formula; space group; theory; remark; mixing energy relative to Pb3CdSSe3 and Pb3CdTeSe3 in the P4mm structure [meV atom⁻¹]
tetragonal ordered Pb3CdTe0.5S0.5Se3; I4mm; HSE06; doubtful: the cell and its end members may not have kept one structure; 5.774